Computed values

Within DFT-LDA, Pb3 S2 Se3 Sn2 (R3m) (remark: without LO-TO splitting) is found to have an ω$_{max}$(Γ) of 224 1/cm. half-Heusler MgCuSb (F-43m) (on the lattice of MgRhSb) was studied in HSE, where its lowest zone-center optical phonon frequency (negative if imaginary) equals 166.5 1/cm. Al1 Ni1 Sb1 (F$\bar{4}$3m) was studied in HSE (remark: without LO-TO splitting), where its ω$_{max}$(Γ) equals 239 1/cm. Mo1 S3 (P6$_{3}$) was studied in r²SCAN, where its lowest zone-center optical phonon frequency (negative if imaginary) equals 55.84 1/cm.